{"formula": "Y2Na2S2TeSe", "sg": "Amm2", "xc": "r2SCAN meta-GGA", "mean bond length at the Te site for 7-fold coordination [Å]": 3.139}